First-principles data

Mo(NH2)Br3 adsorbed on Mo/N-terminated β-Mo2N(001) | rev-vdW-DF2 | nearest-neighbor distance from adsorbate Mo to surface Mo 2.85 angstrom | shortest Br-Mo distance (adsorbate Br, surface Mo) 2.63 angstrom | shortest N-Mo distance (adsorbate N, surface Mo) 2.14 angstrom | length of the longest Mo-Br bond within the adsorbed species 2.60 angstrom | Mo–N bond length in the adsorbate 2.09 angstrom | N–H bond length in the adsorbate 1.03 angstrom
MoO(CH2CHCHCH2)/Mo(110) | rev-vdW-DF2 (remark: close to its periodic image, so may depend on the cell's size) | nearest-neighbor distance from adsorbate Mo to surface Mo 2.42 angstrom | shortest C-Mo distance (adsorbate C, surface Mo) 2.17 angstrom | shortest H-Mo distance (adsorbate H, surface Mo) 2.04 angstrom | shortest O-Mo distance (adsorbate O, surface Mo) 2.08 angstrom | length of the longest C-H bond within the adsorbed species 1.16 angstrom | maximum C-C bond length within the adsorbate 1.49 angstrom